Benchmark for ScB2C2 (Pbam)

### Density
| source | value | notes |
|---|---|---|
| r2SCAN meta-GGA | 3.26 g/cm³ | calculated |
| DFT (PBE) | 3.25 g/cm³ | calculated |
| lab | 3.35 g/cm³ | from unit cell |